First-principles data

In4ScAl3N8 (space group Cm) was studied in PBE, where its harmonic average of the effective mass of holes over crystal directions equals 0.496 m0.
AlBNAs (space group No. 187) was studied in PBE+D3(BJ), where its effective mass of electrons equals 0.15 m0.